First-principles data

r²SCAN+rVV10 gives Sb₅Se₈ (space group F4̄3m) a permittivity at 633 nm (ε1) of 13 and a permittivity at 633 nm (ε2) of 7.8.